Computed values

amorphous In-Zn oxide (In:Zn = 5:1), O atom (bonded to 2 In and 1 Zn; 2.50 Å from the defect) at interstitial H (charge -1; as H on metal; nearest metals In at 1.8 Å, In at 1.9 Å, Zn at 2.2 Å, Zn at 3.5 Å and In at 3.5 Å) by HSE06 on r2SCAN geometries (remark: such values missed their lab check; a learned potential made the glass; usually not the lowest form at this charge) -> quadrupole coupling C_Q of ¹⁷O 3.19 MHz
hydroxylated wurtzite ZnO(0001), with 5.6 bridging OH per nm², N atom (in C7H19N2Sn; bonded to 2 C and Sn, and to Zn of the surface; one of 2 alike) of the adsorbed product of the step O-H* + Sn(iPr)(NMe2)3 → O-Sn(iPr)(NMe2)2* + HNMe2, coverage 0.92 per nm² by r2SCAN+rVV10 (remark: the slab has an unscreened polarization field; the product may have lower forms) -> bond length N-C 1.46 Å, bond length N-Sn 2.17 Å, bond length N-Zn (to the surface) 2.19 Å, height above the adsorbate-free surface's top heavy atom 1.0 Å
amorphous multicomponent oxide with In, Ga and Zn cations in a mole ratio of 2:1:2, Zn atom (bonded to 4 O at 1.90 to 2.02 Å), defect-free, melt-quenched sample 5 by r2SCAN with semicore states (remark: such values missed their lab check; a learned potential made the glass) -> quadrupole coupling C_Q of ⁶⁷Zn 16.3 MHz
4H-SiC in P63mc, Ga on Si's site next to vanadium (V, which isn't a vacancy) on Si's site, in its lowest form at each charge by HSE06 hybrid DFT (remark: the pair may not be bound; not checked against measurements) -> lowest principal value of the elastic dipole (positive if it expands the crystal) (charge -2, Fermi level at the valence band top) 14.7 eV, middle principal value of the elastic dipole (positive if it expands the crystal) (charge -2, Fermi level at the valence band top) 15.1 eV, highest principal value of the elastic dipole (positive if it expands the crystal) (charge -2, Fermi level at the valence band top) 18.4 eV